Simulation summary

alpha-quartz SiO2 (space group P3221), interstitial Al by DD-RSH-CAM (remark: a lower state may be missing; a charge may not be stable; the host's gap may be too wide; this method missed its lab check) -> trap level Et − Ev (1−/2−) 10.67 eV, trap depth Ec − Et (1−/2−) 0.25 eV, trap level Et − Ev (2−/3−) 10.74 eV, trap depth Ec − Et (2−/3−) 0.18 eV
F on O's site in amorphous InGaZnO4 of low density (4.75 g/cm³), at an O site originally bonded to Ga at 1.82 Å, In at 2.15 Å, In at 2.16 Å, Fermi level at the conduction band minimum, against ½F2 and ½O2 by HSE06 (relaxed in HSE06) (remark: a learned potential made the glass; not checked against measurements; one site in one model) -> E^f (q = +1) -0.46 eV